* zinc-blende silicon carbide, Pb substitutional on Si (PbSi), neutral, 1e20 defects/cm³: r2SCAN + T-matrix and Boltzmann transport (remark: this method missed its lab check) lattice contribution to thermal conductivity at room temperature including boundary scattering with L_b = 20 nm 31.3 W m-1 K-1, lattice contribution to thermal conductivity at room temperature including boundary scattering with L_b = 100 nm 70.3 W m-1 K-1, lattice contribution to thermal conductivity at room temperature including boundary scattering with L_b = 1000 nm 108 W m-1 K-1